Task: estimate the harmonic transition-state theory on optB88-vdW//rev-vdW-DF2 result for the decomposition of surface-bound CH2C(O)O to surface-bound CHC(O)O and hydrogen adatom on Ru(10-15) (remark: the same calculation in rev-vdW-DF2 missed its lab check on barriers).
Answer: log10(k_1/s⁻¹), forward step, T = 200 °C 6.6, log10(k_1/s⁻¹), forward step, T = 300 °C 7.7, log10(k_1/s⁻¹), forward step, T = 400 °C 8.5 and log₁₀(k_−1/s⁻¹), reverse step, per site with θ = 1 for each reacting adsorbate, T = 300 °C 7.0

Task: estimate the harmonic transition-state theory on optB88-vdW//rev-vdW-DF2 result for Mo(110): NCCN* → 2 CN* (remark: the same calculation in rev-vdW-DF2 missed its lab check on barriers).
Answer: log10(k_1/s⁻¹), forward step, T = 200 °C 9.3, log10(k_1/s⁻¹), forward step, T = 300 °C 10.0, log10(k_1/s⁻¹), forward step, T = 400 °C 10.5 and log₁₀(k_−1/s⁻¹), reverse step, per site with θ = 1 for each reacting adsorbate, T = 300 °C 0.0